{"formula": "monoclinic AlIn3Ga2Te4S4", "sg": "Pm, No. 6", "case": "neutral Ga on the S site (site 2 of 4), 28-atom cell", "xc": "DFT (r2SCAN)", "mean outward shift of the defect site's first shell of neighbours [Å]": -0.026, "largest shift of a host atom [Å]": 0.503}
{"formula": "cubic AgSe", "sg": "F-43m, No. 216", "case": "neutral Se-site vacancy, 32-atom cell", "xc": "DFT (PBE)", "mean outward shift of the defect site's first shell of neighbours [Å]": 0.638, "largest shift of a host atom [Å]": 0.638}